First-principles data

PBE+D3(BJ) gives GaAs a computed electronic band gap of 0.4 eV. In experiments on it, the band gap is 1.42 eV (300 K, bulk). MACE-MPA-0 (machine-learned potential) gives Pb2ScNbO6 [Pmm2, No. 25] a lowest zone-center optical phonon frequency (negative if imaginary) of -87.88 cm-1. PET-OMat-S+D3(BJ) (machine-learned potential) predicts that Bi3SbSeTe5 [Cm] (-1% biaxial strain in the (100) plane) has an atomic volume of 32 A^3/atom. LDA predicts that SiSn [P63mc, No. 186] has an atomic volume of 26 A^3/atom. PBE+D3 gives CdZn3Se4 [P3m1, No. 156] a K_0 of 63 GPa. rSCAN predicts that La2FeScO6 [R-3, No. 148] has a computed electronic band gap of 1.2 eV. RPBE gives Ta2O5 [Cmmm, No. 65] (remark: doubtful) an electron effective mass of 0.41 m_e. rigid-ion Morse (force field) predicts that Mg2TiSn3O10 [Cm, No. 8] ((001) biaxial strain, ε_∥ = +2.25%, ε_⊥ = 0) has a total energy per atom referenced to zero strain of 14.41 meV atom⁻¹ and an average in-plane stress (tensile positive) of 7.628 GPa. rev-vdW-DF2 gives Sn2SSe [Pmn21, No. 31] an atomic volume of 26 A^3/atom. r²SCAN+D3(BJ) predicts that AuScNI [R3m, No. 160] has a ΔH_f of -0.7 eV per atom. r²SCAN predicts that TiVNbN3 [P3m1, No. 156] has an atomic volume of 10 A^3/atom. optB88-vdW predicts that CoPtNi2Si4 [Pm, No. 6] (under uniaxial strain of +1.6% in the [100] direction, other dimensions fixed) has a density of states within about 0.2 eV of the Fermi energy of 0.287 states/eV per atom. SCAN gives CsSnI2Br perovskite [P4/mmm, No. 123] a ΔH_f of -1.2 eV per atom. PET-OMAD-S (machine-learned potential) predicts that wolframite-type ScNbO4 [P2/c] has an atomic volume of 12 A^3/atom. HSE06@PBE gives a 2D sheet of WMoS4 an electron affinity of 3.7 eV. PBEsol predicts that ZrNb2MoN4 [P2/m] (+1.6% uniaxial strain along [010], other dimensions held) has an average nearest-neighbor distance of 2.208 Å, a minimum distance from N to its nearest neighbors of 2.178 Å and a longest N–X distance (X = first-shell neighbor) of 2.282 Å. PBEsol gives TiV2NbO8 [Pm, No. 6] ((010) biaxial strain, ε = -2%) a longest V–X distance (X = first-shell neighbor) of 1.993 Å and a strain perpendicular to the (010) plane of 1.199 %. PET-MAD-S 1.6 (machine-learned potential) gives SrPd2AsP [I4mm, No. 107] a ΔH_f of -0.9 eV per atom. HSE06@PBE gives BaCaSn2O6 [P4/mmm, No. 123] a computed minimum vertical band gap of 3.279 eV. LDA predicts that TaO2F [P42/mmc, No. 131] ((001) biaxial strain, ε = +3%) has an atomic volume of 16 A^3/atom. PBE+D3(BJ) predicts that MgCu2 [P6/mmm, No. 191] (remark: doubtful) has a density of states within about 0.2 eV of the Fermi energy of 0.374 states/eV per atom and an average v_F of 9.005 10⁵ m/s. r²SCAN predicts that Al2B2N3Sb [Amm2, No. 38] (P = 4 GPa) has a computed electronic band gap of 0.0 eV. PBEsol gives Ba2CaWO6 [I4/m, No. 87] ((110) biaxial strain, ε = -4.5%) a total energy per atom referenced to zero strain of 58.06 meV atom⁻¹ and an average in-plane stress (tensile positive) of -15.23 GPa. LDA predicts that BN [P-6m2] (+4.5% biaxial strain in the (0001) plane) has a lowest zone-center optical phonon frequency (negative if imaginary) of 61.30 cm-1.